{"formula": "Mg1 Os1 Si1", "sg": "P4/nmm, #129", "case": "wavelength: 633, thickness: 10", "xc": "DFT (r2SCAN)", "C* value in CIELAB colour space": 12, "solar absorptivity of a planar surface [%]": 48, "daylight transmission through a film of thickness 10 nm [%]": 33, "width of the hyperbolic energy window [eV]": 0.23}